Calculated properties

[r2SCAN] ErO(OH) [P21/m], (001) surface, ending in O over H: specific surface energy = 0.43 J/m^2
[r2SCAN] EuGa [C2/m], (001) facet, top layer Eu, then Eu and 2 Ga: specific surface energy = 0.72 J/m^2
[r2SCAN+rVV10] Cs2Ge2Se5 [C2/c], (110) facet, top layer Cs, then Se and 2 Se: specific surface energy = 0.25 J/m^2
[r2SCAN+U] Ca4CoO6 [R-3c], (11-20) facet, top layer 2 Ca, then 2 O: specific surface energy = 1.05 J/m^2